First-principles data

Within r2SCAN ΔSCF on r2SCAN+rVV10 geometries, a surface Ir atom (bonded to O and 9 Ir, and to Cl of the adsorbate; 1.1 Å below the adsorbate-free surface's top heavy atom) beside intact adsorbed MoOCl4 on Ir(111) with a quarter monolayer of O adsorbed at fcc hollows in a (2×2) pattern (coverage 0.98 per nm²) (remark: its lab check passed, but had no case like this; at best metastable, as a reacted form is lower) is found to have an Ir 4f7/2 core-level binding energy (CLBE, Fermi-level reference, aligned to one measured peak) of 60.96 eV, an Ir 4f7/2 binding energy shift relative to the substrate peak of 0.15 eV, an initial-state Ir 4f7/2 chemical shift referenced to the substrate signal of 0.05 eV and a core-hole screening contribution to the Ir 4f7/2 BE shift relative to the substrate signal of 0.10 eV.